Compound & System & Method & Hirshfeld charge of the molybdenum atom in the product [e] & Si Hirshfeld charge (reaction site, product) [e] \\
\hline
gas-phase reaction MoOCl4 + SiH3OSiOSiH3 → MoO(SiCl(OSiH3)2)Cl3 & second reactant: a molecular model of a twofold Si, which is a silylene; surface modeled: silica & ωB97X-D3(BJ) & 0.70 & 0.37 \\